1. (111)-oriented cuprite-type silver oxide surface, 5.4 Å film: GGA-PBEsol ionisation energy 5.39 eV